According to MACE-MPA-0 (machine-learned potential), Hf2Mn3Fe [R-3m] has a formation energy of -0.31 eV per atom.